When Ca6PdAu5 [Cmmm] is calculated with DFT-PBEsol, the atomic volume is 22.4 A^3/atom.
When Al2RuNiMn2Ti2 [P-4m2, tetragonal] is calculated with DFT-PBEsol, the atomic volume is 12.8 A^3/atom.
When Ni2Ta5Ti [P-4m2, tetragonal] is calculated with vdW-DF3-opt1, the atomic volume is 15.7 A^3/atom.
We ran DFT-PBEsol on Fe3CrTa2 [R-3m, rhombohedral] and found that its atomic volume is 12.7 A^3/atom.
When In4Al2B2SbAs7 [Cm] is calculated with MACE-MPA-0 (machine-learned potential), the atomic volume is 24.6 A^3/atom.
We ran DFT (r2SCAN) on PtPdLa4N4 [Cmmm, orthorhombic] and found that its atomic volume is 17.8 A^3/atom.
When CdSiPAs [I2_12_12_1, orthorhombic] is calculated with PET-OMat-S+D3(BJ) (machine-learned potential), the atomic volume is 22.3 A^3/atom.
We ran DFT-PBEsol on InAuPd3 [Cmcm, orthorhombic] and found that its atomic volume is 16.4 A^3/atom.
We ran PET-MAD-S 1.6 (machine-learned potential) on Si4C3Ge [Pmc2_1, orthorhombic] and found that its atomic volume is 12.5 A^3/atom.
When Pd2ZrMg [Fm-3m, cubic] is calculated with PET-MAD-S 1.6 (machine-learned potential), the atomic volume is 17.3 A^3/atom.
When MgLi2SiS4 [I-42m] is calculated with PET-OMat-S (machine-learned potential), the atomic volume is 20.3 A^3/atom.
When Cd6Te5Se [Cm, monoclinic] is calculated with DFT (r2SCAN), the atomic volume is 34.2 A^3/atom.
When Ca2Ni6Cu3Ag [Imm2] is calculated with PET-OMat-S (machine-learned potential), the atomic volume is 14.7 A^3/atom.
When ilmenite-type ZnSnO3 [R-3] is calculated with hybrid DFT (HSE06), the atomic volume is 11.4 A^3/atom.
We ran hybrid DFT (HSE06) on Cs2MgSnS4 [I-42m] and found that its atomic volume is 30.5 A^3/atom.
We ran PET-OMAD-S (machine-learned potential) on ordered Mg0.5Zn0.5S0.5Se0.5 [Cm, monoclinic] and found that its atomic volume is 22.5 A^3/atom.